Calculated properties

Q: What does PET-OMat-S (machine-learned potential) give for the (010) surface of Ga3Al3Sb2PAs3 (Cm) (18.4 Å film)?
A: The surface energy is 0.53 J/m2.

Task: estimate the SevenNet-0 (machine-learned potential) result for the YBO2Se(100) surface (Cmc2_1) (8.4 Å thick).
Answer: surface energy 0.34 J/m2

Q: What does DFT-PBEsol give for the (100) surface of Ba3IrO7 (P4/mbm) (7.8 Å film)?
A: The surface energy is 0.26 J/m2.

Q: What does r2SCAN+rVV10 give for the (11-20) surface of Fe2CoNi (R3m) (7.4 Å film) (remark: doubtful: it includes the strain energy of another functional's geometry)?
A: The surface energy is 2.63 J/m2.

Task: estimate the DFT-PBEsol result for the BaMgAg2In(100) surface (I-4m2) (4.5 Å thick).
Answer: surface energy 0.75 J/m2

Q: What does r2SCAN+SOC give for the ZrTi2V2N5(001) surface (I4/mmm) (10.6 Å thick) (remark: doubtful: it includes the strain energy of another functional's geometry)?
A: The surface energy is 1.31 J/m2.

Q: What does DFT-r2SCAN give for the (10-11) surface of ZrTi6Sb6 (P6/mmm) (4.3 Å film)?
A: The surface energy is 1.02 J/m2.

Task: estimate the DFT (LDA) result for the Y3PtZn3Si2(10-10) surface (P-62m) (17.6 Å thick) (remark: doubtful: it includes the strain energy of another functional's geometry).
Answer: surface energy 1.60 J/m2